First-principles data

[DFT-r2SCAN] (111) ScNi3 surface (Pm-3m, #221): surface energy = 2.02 J/m2
[r2SCAN+D4] (110) tetracyanoethylene surface (P21/c, #14): surface energy = 0.16 J/m2
[DFT-r2SCAN] (11-1) ZrSnO4 surface (P2/c, #13): surface energy = 1.35 J/m2
[DFT-r2SCAN] (111) titanium oxysulfate surface (C2/c, #15) (remark: perhaps lowered by a distortion): surface energy = 0.65 J/m2
[DFT-r2SCAN] (101) La2Rh2Sn surface (C2/c, #15): surface energy = 0.93 J/m2
[DFT-r2SCAN] (110) Nb3Al2 surface (P4/mbm, #127): surface energy = 2.56 J/m2
[DFT-r2SCAN] (0001) Mg14AlSn surface (P-6m2, #187): surface energy = 0.51 J/m2
[DFT-r2SCAN] (20-21) C14 Laves phase ScTc2 surface: surface energy = 2.45 J/m2
[DFT-r2SCAN] (10-10) Hf6CoGa2 surface (P-62m, #189): surface energy = 1.95 J/m2
[DFT-r2SCAN] (01-11) Sc4In2O9 surface (P-3c1, #165): surface energy = 1.62 J/m2
[DFT-r2SCAN] (120) Ag3AsSe4 surface (Pmn21, #31) (remark: perhaps lowered by a distortion): surface energy = 0.19 J/m2
[r2SCAN+rVV10] (0001) Pb4SnTeS4 surface (R3m, #160): surface energy = 0.40 J/m2
[DFT-r2SCAN] (100) Cs2Ba2O3 surface (P21/c, #14): surface energy = 0.35 J/m2
[DFT-r2SCAN] (01-12) NaSr3SbO6 surface (R-3c, #167): surface energy = 1.15 J/m2
[DFT-r2SCAN] (10-10) NdVGe3 surface (P63/mmc, #194): surface energy = 1.15 J/m2
[r2SCAN+U] (2-21) ZnNi9O10 surface (P-1, #2): surface energy = 1.10 J/m2
[DFT-r2SCAN] (114) PbZrO4 surface (I41/a, #88): surface energy = 1.03 J/m2
[DFT-r2SCAN] CaBePH (P3m1), (11-20) surface: surface energy = 0.98 J/m2
[DFT-r2SCAN] (131) Mn5Ga surface (Cmmm, #65): surface energy = 1.43 J/m2
[DFT-r2SCAN] CaGeN (C2/m), (010) surface: surface energy = 0.59 J/m2
[DFT-r2SCAN] (001) LiCaAs surface (Pnma, #62): surface energy = 0.88 J/m2
[DFT-r2SCAN] (105) MoSi2-type OsAl2 surface: surface energy = 2.31 J/m2
[r2SCAN+rVV10] Hf2ZrGeO8 (I-42m), (100) surface: surface energy = 1.92 J/m2
[DFT-r2SCAN] (110) black zinc diphosphide surface: surface energy = 0.62 J/m2
[r2SCAN+U] BaMn2Fe4O11 (Cc), (023) surface (remark: may be polar): surface energy = 1.35 J/m2
[r2SCAN+rVV10] (11-23) Cd5SeS4 surface (R3m, #160): surface energy = 0.66 J/m2
[DFT-r2SCAN] (211) Sc2Ni6B surface (Fm-3m, #225): surface energy = 2.04 J/m2
[DFT-r2SCAN] Rb2VO3 (Cmcm), (001) surface: surface energy = 0.37 J/m2
[r2SCAN+rVV10] (101) defect chalcopyrite mercury gallium selenide surface: surface energy = 0.52 J/m2
[DFT-r2SCAN] (101) Y3MgN surface (Imma, #74): surface energy = 1.05 J/m2
[DFT-r2SCAN] Ba2InSbO6 (Fm-3m), (100) surface: surface energy = 1.20 J/m2
[DFT-r2SCAN] antiperovskite Rb3AuO (Pm-3m), (110) surface: surface energy = 0.23 J/m2